First-principles data

compound & symmetry & functional & atomic volume [Å3/atom] \\
\hline
monoclinic PdPtBr₅ (palladium platinum bromide) & C2/m & r2SCAN+rVV10 & 30.8 \\